[OFR2] SbTeSe3 (space group P21/m): density of states within about 0.2 eV of the Fermi level = 0.424 states/eV per atom